orthorhombic Lu2ZrO5 [Cmcm] by r2SCAN0 => clamped-ion dielectric permittivity ε(∞) 3.37, lowest optical phonon frequency at Γ 86 1/cm, highest Γ-point phonon frequency including LO–TO splitting 799 1/cm
monoclinic YBeTaO5 [C2/c] by r2SCANh => clamped-ion dielectric permittivity ε(∞) 3.99, lowest optical phonon frequency at Γ -86 1/cm, highest Γ-point phonon frequency including LO–TO splitting 946 1/cm
SnBrF [P21/c] by r2SCAN => clamped-ion dielectric permittivity ε(∞) 4.00, lowest optical phonon frequency at Γ 19 1/cm, highest Γ-point phonon frequency including LO–TO splitting 392 1/cm, mean wavenumber of the polar vibrational modes 68 1/cm
CrO(OH) [Pmn21] by HSE06, on the structure from r2SCAN+U => clamped-ion dielectric permittivity ε(∞) 4.49
Bi2BeO4 [Fddd] by B3LYP => clamped-ion dielectric permittivity ε(∞) 5.50, lowest optical phonon frequency at Γ -97 1/cm, highest Γ-point phonon frequency including LO–TO splitting 825 1/cm
tetragonal ordered Mg0.75Cd0.25Te [P-4m2] by r2SCAN => clamped-ion dielectric permittivity ε(∞) 5.47
GeSiAs2 [Cm] by r2SCAN => clamped-ion dielectric permittivity ε(∞) 9.54, lowest optical phonon frequency at Γ 59 1/cm, highest Γ-point phonon frequency including LO–TO splitting 503 1/cm, maximum principal static relative permittivity 11.9
Y2Zr2O7 [P-1] by r2SCAN => clamped-ion dielectric permittivity ε(∞) 4.26, lowest optical phonon frequency at Γ 73 1/cm, highest Γ-point phonon frequency including LO–TO splitting 823 1/cm, mean wavenumber of the polar vibrational modes 161 1/cm, smallest principal static dielectric constant 21.4
NaBiS2 [R-3m] by r2SCAN => clamped-ion dielectric permittivity ε(∞) 7.62, lowest optical phonon frequency at Γ 78 1/cm, highest Γ-point phonon frequency including LO–TO splitting 276 1/cm, mean wavenumber of the polar vibrational modes 86 1/cm
monoclinic YTiRuO6 [P2_1/m] by HSE06, on the structure from r2SCAN => clamped-ion dielectric permittivity ε(∞) 5.29
monoclinic Cs3LuHf2Ge3TeO16 [Cm] by r2SCANh => clamped-ion dielectric permittivity ε(∞) 2.48, lowest optical phonon frequency at Γ 35 1/cm, highest Γ-point phonon frequency including LO–TO splitting 878 1/cm
rhombohedral Cs3Hf3Ge3TaO16 [R3m] by r2SCANh => clamped-ion dielectric permittivity ε(∞) 2.54, lowest optical phonon frequency at Γ 35 1/cm, highest Γ-point phonon frequency including LO–TO splitting 893 1/cm